[r2SCAN (VASP, relaxed, mesh: 1, repeats: 2x2x1, spin orbit: False)] Si⁰ → Si²⁺ → O hop of Se in Si(001)/SiO2 interface model B (entry 21, d_Si-Si = 2.35 Å, θ_Si-O-Si = 142°, strain ε = -1.5%): energy change in the hop = 2.57 eV
[r2SCAN (VASP, on a learned potential's structure, mesh: 2)] Si hopping along O-Si⁴⁺-O at a Si(110)/SiO2 interface, model C (around 12: Si-O-Si 136° and 130°): energy change in the hop = -2.47 eV
[HSE06 (CP2K, on a learned potential's structure)] elementary boron diffusion step along Si⁰–Si³⁺–O in structure A of the (001)-oriented Si–SiO2 interface (+1 charge state, entry 5 with Si–Si = 2.33 Å and Si–O–Si = 131°): energy change in the hop = -0.540 eV
[HSE06] P migration along the Si¹⁺–Si²⁺–O path at the Si(110)/SiO2 interface under -1.2% strain (model C, entry 38, Si–Si bond length 2.36 Å, Si–O–Si angle 139°): energy change in the hop = 0.290 eV
[HSE06 (VASP, on relaxed structures, force limit: 0.028)] O–Si(IV)–O hopping pathway for hydrogen at the interface between Si(001) and SiO2 (structure B, around site no. 12, Si–O–Si bridges of 138° and 133°): energy change in the hop = -0.270 eV
[r2SCAN (CP2K, relaxed, mesh: 1, repeats: 2x2x1, spin orbit: False)] Sb jump between two O neighbors of Si⁴⁺ around site 105 in oxygen-deficient amorphous SiO2 (one O vacancy, Si-O-Si = 144° and 167°): energy change in the hop = 0.510 eV
[HSE06] atom of arsenic migrating along Si(0)–Si(II)–O at the model A (001) Si–SiO2 interface (entry 8, 2.39 Å Si–Si bond, 136° Si–O–Si angle): energy change in the hop = 1.60 eV